Computed values

monoclinic C2N5Ti7 (space group No. 12), C2/m site ordering, fraction of unlike pairs = 48% / GGA-PBEsol / density: 5.361 g/cm3 / average nearest-neighbor distance ⟨d_NN⟩: 2.104 Å / lattice parameter a: 9.478 Å / b lattice parameter: 4.226 Å / cell parameter along the c axis: 6.705 Å / conventional unit cell angle β: 98.16 °
cubic AuBiNi2 (space group No. 225) / GGA-PBEsol / density: 14.05 g/cm3 / average nearest-neighbor distance ⟨d_NN⟩: 2.718 Å / lattice parameter a: 6.278 Å / average nearest-neighbor distance at the 8-coordinate Bi site: 2.718 Å
rhombohedral AgAl2Ni2 (space group No. 166) / GGA-PBEsol / density: 6.925 g/cm3 / average nearest-neighbor distance ⟨d_NN⟩: 2.486 Å / lattice parameter a: 2.754 Å / average nearest-neighbor distance at the 12-coordinate Ni site: 2.603 Å
cubic tantalum monocarbide (space group No. 216) / GGA-PBE / density: 11.35 g/cm3 / average nearest-neighbor distance ⟨d_NN⟩: 2.093 Å / lattice parameter a: 4.833 Å / average nearest-neighbor distance at the 4-coordinate Ta site: 2.093 Å [experiment: TaC (fcc, Fm-3m): density 14.5 g/cm³]